With MVS, we obtain for Ca3SiO5 (I4/mcm, no. 140) a CBM effective mass of 1.34 m₀.
Calculations on Pb3Mg2S3Se2 (R-3m, no. 166) with r2SCAN+SOC yield a CBM effective mass of 0.33 m₀.
With HSE06+D3, we obtain for C10H6S2 (P-1, no. 2) (P = 1 GPa) a CBM effective mass of 1.35 m₀.
With mBJ, we obtain for Mg2ZnO3 (I4/mmm) (+1% biaxial strain in the (100) plane, other dimensions held) a CBM effective mass of 0.38 m₀.